Computed values

compound & space group & functional & shear modulus [GPa] & Young's modulus [GPa] & Poisson ratio & density [g/cm³] & hydrostatic bulk modulus [GPa] & universal anisotropy index \\
\hline
SrPd2S4 & P21/m & r2SCAN & 19.2 & 51.6 & 0.35 & 4.79 & 54.5 & 1.4 \\
hexagonal Ge₃Ir₂Ti₃ & P6̄2m & r2SCAN & 86.5 & 221 & 0.28 & 9.76 & 164 & 0.04 \\
ZrGeSi & Cmcm & r2SCAN & 90.3 & 218 & 0.21 & 6.07 & 123 & 0.19 \\
Y8SnGe5 & I-4 & r2SCAN & 43.9 & 109 & 0.24 & 5.57 & 69.4 & 0.32 \\
HfRhAl5 & P4/mmm & r2SCAN & 76.6 & 191 & 0.25 & 5.93 & 125 & 0.12 \\
monoclinic FeRbSe₂ & C2/c & r²SCAN+rVV10 & 9.3 & 24.3 & 0.30 & 4.28 & 19.3 & 4.4 \\
monoclinic Ge₄Pt₃ & C2/m & r2SCAN & 40.8 & 111 & 0.36 & 11.8 & 128 & 1.8 \\
tetragonal GeLaSi & I4̄m2 & r2SCAN & 16.7 & 46.5 & 0.39 & 5.77 & 72.5 & 6.8 \\
Sr2Ni2GeN & Immm & r2SCAN & 39.0 & 100 & 0.29 & 5.48 & 73.3 & 1.3 \\
tetragonal AlNi₄Ti₃ & P4/mmm & r2SCAN & 44.1 & 122 & 0.38 & 6.48 & 174 & 1.1 \\
CoAsTe & Pmn21 & r2SCAN & 83.0 & 200 & 0.21 & 7.85 & 114 & 0.42 \\
orthorhombic As₂CaSrZn & Cmc2₁ & r²SCAN+rVV10 & 33.5 & 82.4 & 0.23 & 4.61 & 48.5 & 0.72 \\
SrMnFeC2 & I-4m2 & r2SCAN & 58.9 & 146 & 0.24 & 5.46 & 92.0 & 2.1 \\
monoclinic CaF₅Ga & C2/c & r2SCAN & 35.4 & 92.9 & 0.31 & 3.48 & 82.4 & 4.2 \\
CuMg14AlO16 & Pmmm & r2SCAN & 122 & 296 & 0.21 & 3.84 & 168 & 0.21 \\
triclinic Ba₂O₁₀P₂U & P1̄ & r2SCAN & 20.6 & 53.9 & 0.31 & 5.12 & 39.6 & 2.4 \\